formula & system & theory & remark & ¹⁷O C_Q [MHz] \\
\hline
InGaZnO4 (amorphous, quench rate = 270 K/ps) & O atom (bonded to 2 Ga and 1 Zn; 3.15 Å from the defect) at an O vacancy holding one H (charge -1; as H on metal; the missing O was bonded to 1 In and 3 Zn; nearest metals In at 1.6 Å, In at 1.8 Å, Zn at 2.0 Å, Zn at 3.6 Å and In at 3.9 Å) & HSE06 on r²SCAN geometries & such values missed their lab check; a learned potential made the glass; metals trap two of the electrons, and in HSE06 such forms are almost never as stable as charge +1; includes a lasting rearrangement of the glass & 5.79 \\